DFT results

A surface O atom (bonded to 2 La, and to Hf of the adsorbate; 0.2 Å below the adsorbate-free surface's top heavy atom) beside the adsorbed product of the step O-H* + Hf(NEtMe)4 → O-Hf(NEtMe)3* + HNEtMe on hydroxyl-covered hexagonal La₂O₃(0001) bearing 10.0 OH groups per square nanometer (adsorbed at an areal density of 0.83/nm²) was studied in r2SCAN ΔSCF on r2SCAN+rVV10 geometries (remark: its lab check passed, but had no case like this; one of several forms of this termination; the surface is metastable, as it has a lower form; the substrate's O line converged slowly; the product may have lower forms), where its O 1s core-level shift excluding final-state screening, relative to the same line of the substrate equals 0.36 eV.